compound; symmetry; method; bulk modulus [GPa]
Ti2VO6; #4; r²SCAN+U; 201
CrTeAt; I41md; r²SCAN+rVV10; 31
Sr2LaTaO6; #1; r2SCAN; 132
B2 VMn; -; r2SCAN; 90
GdBrCl; #186; r²SCAN+rVV10; 26
Fe2CrO6; R3m; r²SCAN+U; 100
Ag2Cu2FeGa3Se8; #115; r2SCAN; 63
Ti6Sn5; P63/mmc; r2SCAN; 111
Co5Ni3; #221; r2SCAN; 215
HgTeO2F2; Cmcm; r2SCAN; 40
magnesium germanium nitride; #166; r2SCAN; 209
NaFe4N4; #1; r2SCAN; 99
Co2Pd11In3S2; #139; r2SCAN; 151
CaYMnZrO6; Cc; r2SCAN; 162
Zr2N2Te; #194; r²SCAN+rVV10; 145
Ti3CrFe2N; #227; r2SCAN; 190
CsAuBr3; #12; r²SCAN+rVV10; 13
vanadium tetrafluoride; #139; r²SCAN+U+rVV10; 57
iron digermanide; #123; PBEsol; 141
NaCdOF; #123; r²SCAN+rVV10; 97
Ti3BO; #63; r2SCAN; 196
BaAg2O2; #141; r2SCAN; 67
PbWS4; #88; r²SCAN+rVV10; 42
Co4Ni3Pd; #38; r2SCAN; 215
Mg6CoO8; #225; r²SCAN+U; 154
Lu3CdN; #221; r2SCAN; 100
Nb4P3; #220; r2SCAN; 192
Fe4Co3Ni; Im-3m; r2SCAN; 197
Ti3Ta3Mn6Ge5Si; #38; r2SCAN; 144
Sr2YMn2FeO9; #143; r²SCAN+U; 185
Co3F10; P21; r²SCAN+U; 23
Ni4SbAs3; #59; PBEsol; 147